First-principles data

r²SCAN run on zirconium silicate (space group I4_1/amd, #141), Cl interstitial defect finished: Q_Bader(Cl), q = +4 = 1.45 e, Q_Bader(Cl), q = +3 = 0.95 e, Q_Bader(Cl), q = +1 = 0.05 e, Q_Bader(Cl), q = -1 = -0.72 e, Q_Bader(Cl), q = -2 = -0.85 e
r2SCAN+rVV10 run on ordered Mg0.75Cd0.25Te (space group P-43m, #215), Cl interstitial defect, ordered phase of the alloy finished: Q_Bader(Cl), q = -1 = -0.96 e